When tetragonal V2Ir2Pd in No. 127 is calculated with r2SCAN, the V 3d PDOS at EF (states/eV/V atom) is 1.20, the Ir 5d PDOS at EF (states/eV/Ir atom) is 0.31 and the Pd 4d PDOS at EF (states/eV/Pd atom) is 0.44.
We ran r2SCAN on cubic Mn24Al5 in No. 217 and found that its Mn 3d PDOS at EF (states/eV/Mn atom) is 0.54 and its Al 3p PDOS at EF (states/eV/Al atom) is 0.18.
We ran r2SCAN on orthorhombic Tb3FeB7 in No. 63 and found that its Tb 5d PDOS at EF (states/eV/Tb atom) is 0.33, its Fe 3d PDOS at EF (states/eV/Fe atom) is 0.41 and its B 2p PDOS at EF (states/eV/B atom) is 0.068.
We ran r2SCAN on tetragonal YRh2Al2 in No. 129 and found that its Y 4d PDOS at EF (states/eV/Y atom) is 0.67, its Rh 4d PDOS at EF (states/eV/Rh atom) is 0.32 and its Al 3p PDOS at EF (states/eV/Al atom) is 0.43.
When tetragonal Sr2CuH6 in No. 139 is calculated with r2SCAN, the Sr 4d PDOS at EF (states/eV/Sr atom) is 0.15, the Cu 3d PDOS at EF (states/eV/Cu atom) is 0.29 and the H 1s PDOS at EF (states/eV/H atom) is 0.076.
When monoclinic La8Co3Rh in No. 8 is calculated with r2SCAN, the La 5d PDOS at EF (states/eV/La atom) is 0.73, the La 4f PDOS at EF (states/eV/La atom) is 0.072, the Co 3d PDOS at EF (states/eV/Co atom) is 0.22 and the Rh 4d PDOS at EF (states/eV/Rh atom) is 0.10.
We ran r2SCAN on long-period superstructure ε-Cu3Sn and found that its Cu 3d PDOS at EF (states/eV/Cu atom) is 0.087, its Sn 5s PDOS at EF (states/eV/Sn atom) is 0.063 and its Sn 5p PDOS at EF (states/eV/Sn atom) is 0.43.
We ran r2SCAN on cubic Sc2RhPd in No. 225 and found that its Sc 3d PDOS at EF (states/eV/Sc atom) is 0.47, its Rh 4d PDOS at EF (states/eV/Rh atom) is 0.37 and its Pd 4d PDOS at EF (states/eV/Pd atom) is 0.22.